## Ni3V(PO4)4 [Pm]
r2SCAN+U results
Ni 3d partial density of states at the Fermi level per eV per Ni atom: 0.11
V 3d partial density of states at the Fermi level per eV per V atom: 0.030
P 3p partial density of states at the Fermi level per eV per P atom: 0.003
O 2p partial density of states at the Fermi level per eV per O atom: 0.077

## IrPdCuGa [F-43m]
r²SCAN results
Ir 5d partial density of states at the Fermi level per eV per Ir atom: 0.64
Pd 4d partial density of states at the Fermi level per eV per Pd atom: 0.25
Cu 3d partial density of states at the Fermi level per eV per Cu atom: 0.17
Ga 4s partial density of states at the Fermi level per eV per Ga atom: 0.022
Ga 4p partial density of states at the Fermi level per eV per Ga atom: 0.12

## orthorhombic VCrB3 [#63]
r²SCAN results
V 3d partial density of states at the Fermi level per eV per V atom: 0.74
Cr 3d partial density of states at the Fermi level per eV per Cr atom: 1.02
B 2p partial density of states at the Fermi level per eV per B atom: 0.060

## monoclinic Ag3Sc2SnSe6 [#12]
r²SCAN results
Ag 4d partial density of states at the Fermi level per eV per Ag atom: 0.052
Sc 3d partial density of states at the Fermi level per eV per Sc atom: 0.15
Sn 5s partial density of states at the Fermi level per eV per Sn atom: 0.47
Sn 5p partial density of states at the Fermi level per eV per Sn atom: 0.036
Se 4p partial density of states at the Fermi level per eV per Se atom: 0.17

## rhombohedral Mg2Cu3Zn [#166]
r²SCAN results
Cu 3d partial density of states at the Fermi level per eV per Cu atom: 0.086
Zn 3d partial density of states at the Fermi level per eV per Zn atom: 0.008

## monoclinic Ca6Au3N [#14]
r²SCAN results
Ca 3d partial density of states at the Fermi level per eV per Ca atom: 0.31
Au 5d partial density of states at the Fermi level per eV per Au atom: 0.019
N 2p partial density of states at the Fermi level per eV per N atom: 0.13

## Y6AsSe5 [C2/m]
r²SCAN results
Y 4d partial density of states at the Fermi level per eV per Y atom: 0.72
As 4s partial density of states at the Fermi level per eV per As atom: 0.005
As 4p partial density of states at the Fermi level per eV per As atom: 0.061
Se 4p partial density of states at the Fermi level per eV per Se atom: 0.069

## orthorhombic WCoSi [#62]
r²SCAN results
W 5d partial density of states at the Fermi level per eV per W atom: 0.60
Co 3d partial density of states at the Fermi level per eV per Co atom: 0.68
Si 3p partial density of states at the Fermi level per eV per Si atom: 0.085

## orthorhombic La2Cu3Au [#69]
r²SCAN results
La 5d partial density of states at the Fermi level per eV per La atom: 0.94
La 4f partial density of states at the Fermi level per eV per La atom: 0.12
Cu 3d partial density of states at the Fermi level per eV per Cu atom: 0.064
Au 5d partial density of states at the Fermi level per eV per Au atom: 0.051

## cubic CaAu2Sb [#225]
r²SCAN results
Ca 3d partial density of states at the Fermi level per eV per Ca atom: 0.31
Au 5d partial density of states at the Fermi level per eV per Au atom: 0.094
Sb 5s partial density of states at the Fermi level per eV per Sb atom: 0.073
Sb 5p partial density of states at the Fermi level per eV per Sb atom: 0.69

## monoclinic Ag4O3 [#15]
r²SCAN results
Ag 4d partial density of states at the Fermi level per eV per Ag atom: 0.15
O 2p partial density of states at the Fermi level per eV per O atom: 0.23

## orthorhombic Zr5Ti [#38]
r²SCAN results
Zr 4d partial density of states at the Fermi level per eV per Zr atom: 0.67
Ti 3d partial density of states at the Fermi level per eV per Ti atom: 0.92